{"formula": "α-Al2O3", "sg": "R-3c", "case": "iridium on the aluminum site (Ir_{Al}), charge state q = 0", "xc": "HSE06 hybrid DFT", "Ir–O distance to the 6 nearest O neighbors [Å]": 2.02, "k_stretch(Ir–O) for the 6 nearest O atoms [eV/Å²]": 15.1}